DFT results

We ran LDA on Nb3As3IBr2 in Cm (remark: doubtful: it includes the strain energy of another functional's geometry) and found that its enthalpy of mixing ΔH_mix from the Cm end members NbAsI and NbAsBr is 14.78 meV per atom.
We ran LDA on Nb3As3I2Br in Cm (remark: doubtful: it includes the strain energy of another functional's geometry) and found that its enthalpy of mixing ΔH_mix from the Cm end members NbAsI and NbAsBr is 18.75 meV per atom.